Computed values

* C$_{6}$H$_{6}$(ad) → cyclo-CCHCHCHCHCH(ad) + H(ad) on ruthenium (10$\bar{1}$5): harmonic transition-state theory on rev-vdW-DF2 (remark: this method missed its lab check on barriers) log10 of the forward rate constant in s⁻¹ at 200 °C 9.6, log10 of the forward rate constant in s⁻¹ at 300 °C 10.1, log10 of the forward rate constant in s⁻¹ at 400 °C 10.5, lg(k$_{rev}$/s⁻¹) at 300 °C, site-normalised, unit coverages 7.0, log10 of the reactive sticking coefficient at 300 °C 0.0
* HCO(ads) → CO(ads) + H(ads) on IrAl(110) with mixed Al/Ir termination: harmonic transition-state theory on optB88-vdW//rev-vdW-DF2 (remark: the same calculation in rev-vdW-DF2 missed its lab check on barriers) log10 of the forward rate constant in s⁻¹ at 200 °C 5.2, log10 of the forward rate constant in s⁻¹ at 300 °C 6.6, log10 of the forward rate constant in s⁻¹ at 400 °C 7.7, lg(k$_{rev}$/s⁻¹) at 300 °C, site-normalised, unit coverages -4.7